Calculated properties

crystal & symmetry & method & result \\
\hline
Sr$_8$NiMn$_2$N$_8$ & C2/m, #12 & DFT (r2SCAN) & mean Bader basin volume (Sr) 19.0 Å³; mean Bader basin volume (Ni) 26.4 Å³; mean Bader basin volume (Mn) 15.0 Å³; mean Bader basin volume (N) 18.5 Å³ \\
Ba$_2$NiTe$_4$O$_{10}$Cl$_2$ & P-1, #2 & r2SCAN+U & largest spin moment within a sphere 1.68 μB \\
CdSbP & C2, #5 & r2SCAN+rVV10 & hole mass (at 6° from c) 0.062 m_e; hole mass (at 6° from the normal to the bc plane) 0.78 m_e; hole mass (along b) 3.4 m_e \\
Fe2(SeO3)3 & P63/m & r2SCAN+U & electron mass (in the ab plane) 29 m_e; electron mass (along c) 45 m_e \\
trigonal Li3SmSb2 & P-3m1 & DFT (r2SCAN) & electrons per atom (filled shells, Sm 5d) 2.0; electrons per atom (filled shells, Sb 5s) 1.6; band centre from the Fermi level (filled shells, Sb 5s) -9.36 eV; electrons per atom (filled shells, Sb 5p) 4.4; band centre from the Fermi level (filled shells, Sb 5p) -2.50 eV \\
C$_{11}$H$_{15}$LaO$_{10}$ & P-1, #2 & r2SCAN + spin-orbit coupling & r2SCAN gap with the coupling 3.20 eV \\
triiron aluminide & Immm, #71 & DFT (r2SCAN) & elastic constant (C44) 13.4 GPa; elastic constant (C55) 151 GPa; elastic constant (C66) 141 GPa \\
ScZr$_6$Zn & Amm2, #38 & DFT (r2SCAN) & nearest neighbours (Zr–Zn) 2.94 Å; nearest neighbours (Zr–Zr) 2.98 Å; nearest neighbours (Sc–Zr) 3.05 Å \\